Calculated properties

MgPt2Ga (space group I4/mmm, tetragonal), substitutional Cd on the Mg site (Cd_Mg), substituted fraction x = 1/8
functional: PET-OMat-S (machine-learned potential)
substitutional energy: 1.48 eV

AlBP2 (space group Pmn2_1, orthorhombic), substitutional In on the Al site (In_Al), substituted fraction x = 1/8
functional: r2SCAN
substitutional energy: 1.33 eV

ordered In0.5Al0.5Sb (space group R3m, rhombohedral), substitutional Cd on the In site (Cd_In), in-plane biaxial strain of -1%, (0001) orientation (pseudocubic {111}), 1-in-7 substitution
functional: PBEsol
remark: doubtful
substitutional energy: 0.39 eV

chalcopyrite CuGaTe2, substitutional Mn on the Ga site (Mn_Ga), substituted fraction x = 1/10
functional: r2SCAN
substitutional energy: 0.05 eV

Hf3FeRh2 (space group P4/mmm), Ni substituting for Rh, 1 in 8
functional: r2SCAN
remark: doubtful
substitutional energy: 1.14 eV

D022 NbAl3 (space group I4/mmm, tetragonal), substitutional Ni on the Al site (Ni_Al) (site 1 of 2), substituted fraction x = 1/27
functional: PBEsol
substitutional energy: 1.06 eV

Na3GaF6 (space group R-3, rhombohedral), substitutional Zn on the Ga site (Zn_Ga), substituted fraction x = 1/4
functional: r2SCAN
substitutional energy: 4.53 eV

Ti3Ir2Sn3 (space group P-62m, hexagonal), substitutional Nb on the Ti site (Nb_Ti), substituted fraction x = 1/9
functional: SCAN+rVV10
remark: doubtful: it includes the strain energy of another functional's geometry
substitutional energy: 0.82 eV